Q: What does LDA give for CdHg3Zn4Se8 (P3m1, No. 156) (remark: doubtful: it includes the strain energy of another functional's geometry)?
A: The formation energy per atom is -0.42 eV atom⁻¹.

Task: estimate the r²SCAN result for LaPt4CuGa2 (C2/m, No. 12) (+1.5% biaxial strain in the (001) plane).
Answer: unit-cell edge length a 7.485 angstrom, lattice parameter b 4.318 angstrom, lattice parameter c 9.116 angstrom, mass per unit volume 13.15 g/cm³, average nearest-neighbour interatomic distance 2.629 angstrom and shortest La–neighbor distance in the first coordination shell 3.131 angstrom

Task: estimate the PET-OMat-S (machine-learned potential) result for Ir3NiGa2 (P-3m1, No. 164).
Answer: lowest zone-center optical phonon frequency (negative if imaginary) 95.76 cm^-1

Task: estimate the PET-MAD-S 1.6 (machine-learned potential) result for BaCuO2 (Cmmm, No. 65).
Answer: cell volume per atom 15.3 Å3/atom

Q: What does HSE12 give for Na2CuSbS4 (I-42m, No. 121)?
A: The computed direct gap Eg,dir is 2.142 eV.

Task: estimate the r²SCAN result for CrRu2MgZn (Pmmn, No. 59) (+0.75% biaxial strain in the (100) plane).
Answer: cell volume per atom 14.1 Å3/atom

Task: estimate the HSE06 result for Ca4SbBr5 (C2/m).
Answer: average distance from the Ca site to its 6 nearest neighbors 3.029 angstrom

Q: What does evGW0@r2SCAN give for C10H6S2 (P-1, No. 2) (at 0.5 GPa)?
A: The computed direct gap Eg,dir is 4.623 eV.